Calculated properties

formula & symmetry & case & theory & d(W–W) (most elongated W–W bond, tensile strain ε = 12.5%) [Å] & d(W–W) (most elongated W–W bond, tensile strain ε = 15%) [Å] & d(W–W) (most elongated W–W bond, tensile strain ε = 17.5%) [Å] & d(W–W) (most elongated W–W bond, tensile strain ε = 20%) [Å] \\
\hline
W & Im3̄m, cubic & ordered alloy formed by replacing 1 out of every 16 W atoms with Mn, charge-neutral W₁₅Mn cell with Pm-3m symmetry, uniaxial tensile loading along [100], all other stress components relaxed to zero & r²SCAN & 3.584 & 3.654 & 3.716 & 3.760 \\